With r2SCAN, we obtain for CdGa2SiN4 in I-42m, tetragonal a D_calc of 6.03 g/cm3, a ΔE vs. competing phases of 60 meV per atom and a cohesion energy of 4.46 eV per atom.
Calculations on scheelite-type silver pertechnetate in I4_1/a, tetragonal with r2SCAN yield a D_calc of 5.52 g/cm3, a ΔE vs. competing phases of -154 meV per atom and a cohesion energy of 4.64 eV per atom.
With r2SCAN, we obtain for CoNiSi3 in P6_3mc, hexagonal a D_calc of 5.29 g/cm3, a ΔE vs. competing phases of 104 meV per atom, a cohesion energy of 5.02 eV per atom and a density of states at the Fermi level of 0.34 per eV per atom.
With PBEsol, we obtain for Cr3GaC2 in P6_3/mmc, hexagonal a D_calc of 6.89 g/cm3, a ΔE vs. competing phases of 76 meV per atom and a density of states at the Fermi level of 0.88 per eV per atom.